Formula & Symmetry & Functional & LiTi$_{2}$C–CdTi$_{2}$C mixing energy (R3m endmembers as reference) [meV atom⁻¹] & VRH Poisson's ratio & Polycrystalline longitudinal sound velocity [km/s] & Aggregate shear-wave velocity V$_{S}$ [km/s] & Θ$_{D}$ (elastic) [K] \\
\hline
Li2CdTi6C3 & Cm & DFT-PBEsol & -25.79 & 0.365 & 5.383 & 2.482 & 341.0 \\